Simulation summary

## gas-phase abstraction from Ti(CH₃)Cl₃ by atomic hydrogen to form Ti(CH₂)Cl₃ and H₂
transition-state theory with Eckart tunneling on PW6B95-D3(BJ)//ωB97X-D3(BJ) results
remark: not checked against measurements
log10(k∞/cm³ molecule⁻¹ s⁻¹) at 100 °C: -13.1
log10(k∞/cm³ molecule⁻¹ s⁻¹) at 200 °C: -12.6
log10(k∞/cm³ molecule⁻¹ s⁻¹) at 300 °C: -12.2
log10(k∞/cm³ molecule⁻¹ s⁻¹) at 400 °C: -12.0

## gas-phase addition MoO₂(pentane-2,4-dionato)2 + N₂H₄ → MoO(NH₂NH)(pentane-2,4-dionato)2(OH), acac: acetylacetonate
transition-state theory with Eckart tunneling on PBE0-D3(BJ)//ωB97X-D3(BJ) results
remark: not checked against measurements; part of the path wasn't followed, so the barrier may be higher; may be far slower at low pressure
log10(k∞/cm³ molecule⁻¹ s⁻¹) at 100 °C: -29.0
log10(k∞/cm³ molecule⁻¹ s⁻¹) at 200 °C: -26.3
log10(k∞/cm³ molecule⁻¹ s⁻¹) at 300 °C: -24.3
log10(k∞/cm³ molecule⁻¹ s⁻¹) at 400 °C: -22.9

## gas-phase reaction Ni(acac)2 + HCOOH → Ni(HCOO)(acac) + Hacac, Hacac: acetylacetone (enol), acac: acetylacetonate
transition-state theory with Eckart tunneling on ωB97M-V//ωB97X-D3(BJ) (ωB97X-V for some structures) results
remark: this method missed its lab check on rates; a ground state's spin is unsure; overstated, as the saddle lies below the reactants; another path may be far faster
log10(k∞/cm³ molecule⁻¹ s⁻¹) at 100 °C: -14.9
log10(k∞/cm³ molecule⁻¹ s⁻¹) at 200 °C: -14.9
log10(k∞/cm³ molecule⁻¹ s⁻¹) at 300 °C: -14.9
log10(k∞/cm³ molecule⁻¹ s⁻¹) at 400 °C: -14.9

## addition channel of the gas-phase MoOCl₃ + HI reaction leading to Mo(OH)Cl₃I
transition-state theory with Eckart tunneling on CCSD(T)//ωB97X-D3(BJ) results
remark: not checked against measurements; may be far slower at low pressure; its basis overbinds saddles with such heavy atoms, so the barrier is probably too low
log10(k∞/cm³ molecule⁻¹ s⁻¹) at 100 °C: -21.5
log10(k∞/cm³ molecule⁻¹ s⁻¹) at 200 °C: -20.0
log10(k∞/cm³ molecule⁻¹ s⁻¹) at 300 °C: -19.0
log10(k∞/cm³ molecule⁻¹ s⁻¹) at 400 °C: -18.2

## the gas-phase abstraction Ir(EtCp)(CO)2 + Cl → Ir(cyclo[C(CH2CH2)CHCHCHCH])(CO)2 + HCl
transition-state theory with Eckart tunneling on PW6B95-D3(BJ)//ωB97X-D3(BJ) results
remark: not checked against measurements; the pair may be trapped as a complex
log10(k∞/cm³ molecule⁻¹ s⁻¹) at 100 °C: -9.7
log10(k∞/cm³ molecule⁻¹ s⁻¹) at 200 °C: -10.0
log10(k∞/cm³ molecule⁻¹ s⁻¹) at 300 °C: -10.3
log10(k∞/cm³ molecule⁻¹ s⁻¹) at 400 °C: -10.5

## gas-phase proton-transfer reaction Ta(CH₃)₃Cl₂ + CH₃CH₂OH → Ta(CH₃CH₂O)(CH₃)₂Cl₂ + CH₄
transition-state theory with Eckart tunneling on r2SCAN-D4//ωB97X-D3(BJ) results
remark: the same calculation in ωB97M-V missed its lab check on rates
log10(k∞/cm³ molecule⁻¹ s⁻¹) at 100 °C: -18.6
log10(k∞/cm³ molecule⁻¹ s⁻¹) at 200 °C: -18.0
log10(k∞/cm³ molecule⁻¹ s⁻¹) at 300 °C: -17.5
log10(k∞/cm³ molecule⁻¹ s⁻¹) at 400 °C: -17.2

## the gas-phase ligand exchange SnCl2 + SiH2I2 → SnClI + SiH2ClI
transition-state theory with Eckart tunneling on PW6B95-D3(BJ)//ωB97X-D3(BJ) results
remark: not checked against measurements
log10(k∞/cm³ molecule⁻¹ s⁻¹) at 100 °C: -19.1
log10(k∞/cm³ molecule⁻¹ s⁻¹) at 200 °C: -18.3
log10(k∞/cm³ molecule⁻¹ s⁻¹) at 300 °C: -17.8
log10(k∞/cm³ molecule⁻¹ s⁻¹) at 400 °C: -17.4

## the gas-phase ligand exchange IrCl(CO)3 + SiH(CH3)3 → IrH(CO)3 + SiCl(CH3)3
transition-state theory with Eckart tunneling on PW6B95-D3(BJ)//ωB97X-D3(BJ) results
remark: not checked against measurements
log10(k∞/cm³ molecule⁻¹ s⁻¹) at 100 °C: -21.3
log10(k∞/cm³ molecule⁻¹ s⁻¹) at 200 °C: -20.2
log10(k∞/cm³ molecule⁻¹ s⁻¹) at 300 °C: -19.4
log10(k∞/cm³ molecule⁻¹ s⁻¹) at 400 °C: -18.8